First-principles data

Compound & Symmetry & System & Theory & Result \\
\hline
monoclinic Cs2HfF4Br2 & C2/m & - & r2SCAN meta-GGA & mean distance from Cs to its 4 nearest neighbours 3.052 Å \\
monoclinic CsRbHfF4Br2 & P2/m & superlattice with 2/2 periodicity & r2SCAN meta-GGA & mean distance from Cs to its 4 nearest neighbours 3.018 Å; mean distance from Rb to its 4 nearest neighbours 2.933 Å \\